Computed values

Co(0001) (clean surface), surface Co atom (bonded to 9 Co, and to C and Ga of the adsorbate; 0.2 Å above the adsorbate-free surface's top heavy atom) beside intact adsorbed GaMe3, adsorbed at an areal density of 1.19/nm²; PBEsol ΔSCF on r2SCAN+rVV10 geometries (remark: its lab check passed, but had no case like this; its calibration, in a metal, may not carry over; at best metastable, as a reacted form is lower; about the mean of a spin-split line); Co 2p3/2 core-level binding energy relative to EF (calibrated against one experimental peak) 778.18 eV